Calculations on Al3 Co2 Mn1 (P4/mmm) with PBEsol yield a lowest q = 0 optical phonon frequency ν_opt (minus sign if imaginary) of 168.6 cm⁻¹.

Calculations on Cu1 Ni1 Pd1 Sn1 (Pmmm) with LDA yield a lowest q = 0 optical phonon frequency ν_opt (minus sign if imaginary) of 118.2 cm⁻¹.

With PBEsol, we obtain for Au1 Ca1 Cd1 La1 (F-43m) a lowest q = 0 optical phonon frequency ν_opt (minus sign if imaginary) of 50.32 cm⁻¹.

Calculations on Mn1 Ni1 Sn1 (F-43m) with PET-OMat-S (machine-learned potential) yield a lowest q = 0 optical phonon frequency ν_opt (minus sign if imaginary) of 174.1 cm⁻¹.

With PET-MAD-S 1.6 (machine-learned potential), we obtain for L12 TiAl3 (Pm-3m) a lowest q = 0 optical phonon frequency ν_opt (minus sign if imaginary) of 276.2 cm⁻¹.

Calculations on a sheet of GeSeTe (-1% biaxial strain in its plane) with PBEsol yield a lowest q = 0 optical phonon frequency ν_opt (minus sign if imaginary) of 74.09 cm⁻¹.

With HSE06, we obtain for As1 Ge1 P1 Sn1 Zn1 (P1) a lowest q = 0 optical phonon frequency ν_opt (minus sign if imaginary) of 67.07 cm⁻¹.

With PET-OMat-S (machine-learned potential), we obtain for Ca4 In3 Mg1 (R-3m) a lowest q = 0 optical phonon frequency ν_opt (minus sign if imaginary) of 50.29 cm⁻¹.

With Stillinger-Weber (force field), we obtain for CdHg3S3Te (R3m) a lowest q = 0 optical phonon frequency ν_opt (minus sign if imaginary) of 67.80 cm⁻¹.

With rVV10, we obtain for C8H8N2O2 (C2/c) (under 1.5 GPa pressure) a lowest q = 0 optical phonon frequency ν_opt (minus sign if imaginary) of 80.88 cm⁻¹.

Calculations on WAs2 (Pa-3) with PET-MAD-S 1.6 (machine-learned potential) yield a lowest q = 0 optical phonon frequency ν_opt (minus sign if imaginary) of -124.4 cm⁻¹.

With SevenNet-l3i5+D3(BJ) (machine-learned potential), we obtain for Sr3Bi2O4Te2 (R-3m) a lowest q = 0 optical phonon frequency ν_opt (minus sign if imaginary) of 25.32 cm⁻¹.

With MACE-MPA-0 (machine-learned potential), we obtain for H6 Li1 Na2 Rh1 (P-3m1) a lowest q = 0 optical phonon frequency ν_opt (minus sign if imaginary) of 47.55 cm⁻¹.

With HSE06, we obtain for Ag2 Ba1 Sn3 (P6/mmm) a lowest q = 0 optical phonon frequency ν_opt (minus sign if imaginary) of 46.44 cm⁻¹.

With rigid-ion Morse (force field), we obtain for willemite-type Zn2GeO4 a lowest q = 0 optical phonon frequency ν_opt (minus sign if imaginary) of 68.19 cm⁻¹.

Calculations on In8 N7 Sb1 (P-4m2) with PBEsol yield a lowest q = 0 optical phonon frequency ν_opt (minus sign if imaginary) of 58.13 cm⁻¹.